Simulation summary

Calculations on Hf2PdSi2 [P4/mbm] with r2SCAN yield a plasma frequency of 2.88 eV, a rms Fermi velocity of 3.83 ×10⁵ m/s, a resistivity times mean free path of 26.4 ×10⁻¹⁶ Ω m², a lowest plasma frequency of 2.63 eV, a highest plasma frequency of 3.00 eV and a resistivity times mean free path along best axis of 23.4 ×10⁻¹⁶ Ω m².

With r2SCAN, we obtain for Pd12Ga3Sb [P4/mmm] a plasma frequency of 3.27 eV, a rms Fermi velocity of 3.01 ×10⁵ m/s, a resistivity times mean free path of 16.2 ×10⁻¹⁶ Ω m², a lowest plasma frequency of 2.74 eV, a highest plasma frequency of 3.50 eV and a resistivity times mean free path along best axis of 14.2 ×10⁻¹⁶ Ω m².

Calculations on A-site-ordered perovskite LaCu3Mn4O12 with r²SCAN+U yield a plasma frequency of 2.03 eV, a rms Fermi velocity of 3.38 ×10⁵ m/s, a resistivity times mean free path of 42.8 ×10⁻¹⁶ Ω m² and a spin polarisation of current of 100 %.

With r2SCAN, we obtain for NbNiIrGa [I-4m2] a plasma frequency of 1.78 eV, a rms Fermi velocity of 3.73 ×10⁵ m/s, a resistivity times mean free path of 61.4 ×10⁻¹⁶ Ω m², a lowest plasma frequency of 1.70 eV, a highest plasma frequency of 1.92 eV and a resistivity times mean free path along best axis of 53.2 ×10⁻¹⁶ Ω m².

Calculations on Mg2Ir5InSi2 [P4/mbm] with r2SCAN yield a plasma frequency of 4.41 eV, a rms Fermi velocity of 6.52 ×10⁵ m/s, a resistivity times mean free path of 17.4 ×10⁻¹⁶ Ω m², a lowest plasma frequency of 2.70 eV, a highest plasma frequency of 6.61 eV and a resistivity times mean free path along best axis of 8.08 ×10⁻¹⁶ Ω m².

Calculations on Ni2IrZn4 [I4/mmm] with r2SCAN yield a plasma frequency of 5.01 eV, a rms Fermi velocity of 6.38 ×10⁵ m/s, a resistivity times mean free path of 13.1 ×10⁻¹⁶ Ω m², a lowest plasma frequency of 4.08 eV, a highest plasma frequency of 6.49 eV and a resistivity times mean free path along best axis of 8.10 ×10⁻¹⁶ Ω m².

Calculations on Sr2ZnTaO6 [P21/c] with r2SCAN yield a plasma frequency of 2.00 eV, a rms Fermi velocity of 2.54 ×10⁵ m/s, a resistivity times mean free path of 35.5 ×10⁻¹⁶ Ω m², a lowest plasma frequency of 1.96 eV, a highest plasma frequency of 2.02 eV and a resistivity times mean free path along best axis of 34.5 ×10⁻¹⁶ Ω m².

Calculations on Pt2BiTe [P-6m2] with r2SCAN yield a plasma frequency of 5.34 eV, a rms Fermi velocity of 6.52 ×10⁵ m/s, a resistivity times mean free path of 12.0 ×10⁻¹⁶ Ω m², a lowest plasma frequency of 5.24 eV, a highest plasma frequency of 5.40 eV and a resistivity times mean free path along best axis of 11.9 ×10⁻¹⁶ Ω m².

With r2SCAN, we obtain for La2Mg2Rh4B [I4/mmm] a plasma frequency of 3.70 eV, a rms Fermi velocity of 4.38 ×10⁵ m/s, a resistivity times mean free path of 16.6 ×10⁻¹⁶ Ω m², a lowest plasma frequency of 3.51 eV, a highest plasma frequency of 3.79 eV and a resistivity times mean free path along best axis of 16.6 ×10⁻¹⁶ Ω m².

With r2SCAN, we obtain for Ba2Pd3In [R-3m] a plasma frequency of 3.37 eV, a rms Fermi velocity of 4.02 ×10⁵ m/s, a resistivity times mean free path of 18.8 ×10⁻¹⁶ Ω m², a lowest plasma frequency of 3.29 eV, a highest plasma frequency of 3.53 eV and a resistivity times mean free path along best axis of 14.6 ×10⁻¹⁶ Ω m².

With r2SCAN, we obtain for Ba2CaTaO6 [C2/m] a plasma frequency of 1.23 eV, a rms Fermi velocity of 1.24 ×10⁵ m/s, a resistivity times mean free path of 43.0 ×10⁻¹⁶ Ω m², a lowest plasma frequency of 1.13 eV, a highest plasma frequency of 1.29 eV and a resistivity times mean free path along best axis of 40.2 ×10⁻¹⁶ Ω m².

Calculations on CaAu3Si2 [C2/m] with r2SCAN yield a plasma frequency of 4.25 eV, a rms Fermi velocity of 6.23 ×10⁵ m/s, a resistivity times mean free path of 18.3 ×10⁻¹⁶ Ω m², a lowest plasma frequency of 3.00 eV, a highest plasma frequency of 5.32 eV and a resistivity times mean free path along best axis of 12.8 ×10⁻¹⁶ Ω m².

With r2SCAN, we obtain for Hf4Bi2SbP [P-3m1] a plasma frequency of 2.39 eV, a rms Fermi velocity of 4.32 ×10⁵ m/s, a resistivity times mean free path of 40.3 ×10⁻¹⁶ Ω m², a lowest plasma frequency of 2.10 eV, a highest plasma frequency of 2.52 eV and a resistivity times mean free path along best axis of 36.4 ×10⁻¹⁶ Ω m².

With r2SCAN, we obtain for Sc6Ni5Ru [Cmmm] a plasma frequency of 4.94 eV, a rms Fermi velocity of 4.85 ×10⁵ m/s, a resistivity times mean free path of 10.3 ×10⁻¹⁶ Ω m², a lowest plasma frequency of 4.44 eV, a highest plasma frequency of 5.28 eV and a resistivity times mean free path along best axis of 9.10 ×10⁻¹⁶ Ω m².

With r²SCAN+U+rVV10, we obtain for Rb2LiNiCl6 [P-3m1] a plasma frequency of 1.04 eV, a rms Fermi velocity of 2.09 ×10⁵ m/s, a resistivity times mean free path of 97.0 ×10⁻¹⁶ Ω m², a lowest plasma frequency of 0.15 eV, a highest plasma frequency of 1.27 eV and a resistivity times mean free path along best axis of 65.2 ×10⁻¹⁶ Ω m².

With r2SCAN, we obtain for Y3Rh7P4 [C2/m] a plasma frequency of 2.75 eV, a rms Fermi velocity of 2.72 ×10⁵ m/s, a resistivity times mean free path of 19.2 ×10⁻¹⁶ Ω m², a lowest plasma frequency of 2.48 eV, a highest plasma frequency of 3.09 eV and a resistivity times mean free path along best axis of 15.7 ×10⁻¹⁶ Ω m².

Calculations on PdAu2Te4 [Imma] with r²SCAN+rVV10 yield a plasma frequency of 2.43 eV, a rms Fermi velocity of 3.47 ×10⁵ m/s, a resistivity times mean free path of 30.4 ×10⁻¹⁶ Ω m², a lowest plasma frequency of 2.17 eV, a highest plasma frequency of 2.55 eV and a resistivity times mean free path along best axis of 27.1 ×10⁻¹⁶ Ω m².

With r2SCAN, we obtain for MoGa2 [Cmcm] a plasma frequency of 2.30 eV, a rms Fermi velocity of 3.31 ×10⁵ m/s, a resistivity times mean free path of 33.6 ×10⁻¹⁶ Ω m², a lowest plasma frequency of 2.08 eV, a highest plasma frequency of 2.63 eV and a resistivity times mean free path along best axis of 24.8 ×10⁻¹⁶ Ω m².

Calculations on MoNi3Pt [P-1] with r2SCAN yield a plasma frequency of 3.76 eV, a rms Fermi velocity of 2.53 ×10⁵ m/s, a resistivity times mean free path of 10.1 ×10⁻¹⁶ Ω m², a lowest plasma frequency of 2.97 eV, a highest plasma frequency of 4.34 eV and a resistivity times mean free path along best axis of 7.77 ×10⁻¹⁶ Ω m².

With r2SCAN, we obtain for TiP4 [C2/c] a plasma frequency of 2.02 eV, a rms Fermi velocity of 2.84 ×10⁵ m/s, a resistivity times mean free path of 37.2 ×10⁻¹⁶ Ω m², a lowest plasma frequency of 1.19 eV, a highest plasma frequency of 2.78 eV and a resistivity times mean free path along best axis of 22.0 ×10⁻¹⁶ Ω m².

Calculations on La5RuAg [C2/c] with r2SCAN yield a plasma frequency of 1.99 eV, a rms Fermi velocity of 2.38 ×10⁵ m/s, a resistivity times mean free path of 31.5 ×10⁻¹⁶ Ω m², a lowest plasma frequency of 1.65 eV, a highest plasma frequency of 2.25 eV and a resistivity times mean free path along best axis of 24.3 ×10⁻¹⁶ Ω m².

Calculations on BaCaZn2 [Amm2] with r2SCAN yield a plasma frequency of 3.41 eV, a rms Fermi velocity of 4.41 ×10⁵ m/s, a resistivity times mean free path of 20.9 ×10⁻¹⁶ Ω m², a lowest plasma frequency of 1.78 eV, a highest plasma frequency of 4.02 eV and a resistivity times mean free path along best axis of 14.3 ×10⁻¹⁶ Ω m².

Calculations on ScVMn4 [R3m] with r2SCAN yield a plasma frequency of 3.02 eV, a rms Fermi velocity of 2.77 ×10⁵ m/s, a resistivity times mean free path of 16.9 ×10⁻¹⁶ Ω m², a lowest plasma frequency of 2.99 eV, a highest plasma frequency of 3.08 eV and a resistivity times mean free path along best axis of 15.7 ×10⁻¹⁶ Ω m².

With r²SCAN+U, we obtain for Li2FeRh3O8 [R-3m] a plasma frequency of 0.95 eV, a rms Fermi velocity of 0.91 ×10⁵ m/s, a resistivity times mean free path of 53.9 ×10⁻¹⁶ Ω m², a lowest plasma frequency of 0.67 eV, a highest plasma frequency of 1.06 eV and a resistivity times mean free path along best axis of 43.4 ×10⁻¹⁶ Ω m².

Calculations on TiMn3Rh4 [P4/mmm] with r2SCAN yield a plasma frequency of 3.05 eV, a rms Fermi velocity of 3.19 ×10⁵ m/s, a resistivity times mean free path of 19.5 ×10⁻¹⁶ Ω m², a lowest plasma frequency of 1.94 eV, a highest plasma frequency of 3.47 eV and a resistivity times mean free path along best axis of 14.7 ×10⁻¹⁶ Ω m².

Calculations on YMgNiCu [F-43m] with r2SCAN yield a plasma frequency of 5.81 eV, a rms Fermi velocity of 5.97 ×10⁵ m/s and a resistivity times mean free path of 9.05 ×10⁻¹⁶ Ω m².

Calculations on Y2ZrZn6 [P6/mmm] with r2SCAN yield a plasma frequency of 4.32 eV, a rms Fermi velocity of 5.29 ×10⁵ m/s, a resistivity times mean free path of 14.6 ×10⁻¹⁶ Ω m², a lowest plasma frequency of 3.48 eV, a highest plasma frequency of 5.63 eV and a resistivity times mean free path along best axis of 8.13 ×10⁻¹⁶ Ω m².

Calculations on Ti2NbGa [Cmcm] with r2SCAN yield a plasma frequency of 3.12 eV, a rms Fermi velocity of 2.81 ×10⁵ m/s, a resistivity times mean free path of 15.0 ×10⁻¹⁶ Ω m², a lowest plasma frequency of 3.03 eV, a highest plasma frequency of 3.18 eV and a resistivity times mean free path along best axis of 14.6 ×10⁻¹⁶ Ω m².

With r2SCAN, we obtain for RhPd8Zn2 [C2/m] a plasma frequency of 3.61 eV, a rms Fermi velocity of 2.68 ×10⁵ m/s, a resistivity times mean free path of 12.9 ×10⁻¹⁶ Ω m², a lowest plasma frequency of 2.93 eV, a highest plasma frequency of 3.96 eV and a resistivity times mean free path along best axis of 11.6 ×10⁻¹⁶ Ω m².

Calculations on PdCu4Ga4 [I4/mmm] with r2SCAN yield a plasma frequency of 8.07 eV, a rms Fermi velocity of 11.7 ×10⁵ m/s, a resistivity times mean free path of 9.01 ×10⁻¹⁶ Ω m², a lowest plasma frequency of 8.05 eV, a highest plasma frequency of 8.12 eV and a resistivity times mean free path along best axis of 8.75 ×10⁻¹⁶ Ω m².

With r2SCAN, we obtain for VMo4 [C2/m] a plasma frequency of 7.23 eV, a rms Fermi velocity of 7.80 ×10⁵ m/s, a resistivity times mean free path of 7.72 ×10⁻¹⁶ Ω m², a lowest plasma frequency of 6.97 eV, a highest plasma frequency of 7.64 eV and a resistivity times mean free path along best axis of 6.96 ×10⁻¹⁶ Ω m².

With r2SCAN, we obtain for YHf2Sn [Cmcm] a plasma frequency of 2.02 eV, a rms Fermi velocity of 2.61 ×10⁵ m/s, a resistivity times mean free path of 36.9 ×10⁻¹⁶ Ω m², a lowest plasma frequency of 1.09 eV, a highest plasma frequency of 2.65 eV and a resistivity times mean free path along best axis of 22.5 ×10⁻¹⁶ Ω m².